r²SCAN gives Zn3Ru2La2 in C2/m a free-carrier plasma frequency of 2.8 eV, a root mean square electron velocity on the Fermi surface of 0.33 ×10⁶ m/s, a ħω_ln of 8.9 meV, a root-mean-square phonon energy ħω_2 weighted by electron–phonon coupling of 11 meV, a λ⟨(ħω)²⟩ of 88 meV² and a phonon energy at 50% of the integrated e-ph coupling strength λ of 9.1 meV.

r2SCAN+rVV10 gives CsCoScSe3 in Cmcm a first moment of the normalized cesium partial phonon density of states of 60 cm^-1, a first moment of the normalized cobalt partial phonon density of states of 178 cm^-1, a first moment of the normalized scandium partial phonon density of states of 186 cm^-1 and a first moment of the normalized selenium partial phonon density of states of 141 cm^-1.